Calculated properties

The (130) surface plane of tantalum gallium nitride Ta3GaN [No. 63] was studied in r2SCAN, where its WF equals 4.23 eV.
Sr3Ni2Ga9 intermetallic [No. 71] was studied in r2SCAN+rVV10, with faces that a learned potential relaxed and DFT didn't, where its E_f (5 nm NP, from slabs relaxed by MLIP, not DFT) equals -0.288 eV per atom.
The (11-20) surface plane of MnFe6Ga6 intermetallic [No. 166] was studied in r2SCAN (remark: on (11−20), next to Fe), where its activation barrier Ea for dissociative adsorption of H2O(g) calculated with the r2SCAN functional equals 0.32 eV, its kinetic barrier to dissociation of surface-bound H2O with the r2SCAN meta-GGA equals 0.86 eV and its r²SCAN transition state energy for dissociative chemisorption of H2O equals 0.325 eV.
Within r2SCAN+U, the magnesium nickel oxide MgNi2O3 [No. 71] is found to have a bulk modulus B0 of 197 GPa.